Simulation summary

DFT (PBEsol) run on diffusion of the pair of substitutional Ge and a vacancy on Si sites along the Σ7 (321)[-111] symmetric tilt grain boundary in diamond-cubic Si, charge state 0 (remark: not checked against measurements) finished: segregation energy from the same defect in bulk Si (negative if bound) = -2.68 eV